Simulation summary

4H-SiC in P63mc, Ag replacing C (AgC), 4H, C(h) site, q = +3 by HSE06 (partly with r2SCAN force constants) + T-matrix (remark: not checked against measurements; the defect's scattering is probably a little low; a charged defect's resonance can depend on the cell's size; from a small supercell, whose images affect the defect strongly) -> minimum resonant phonon-scattering frequency, sharp or broad, from the phase shifts δ(ω) 1.5 THz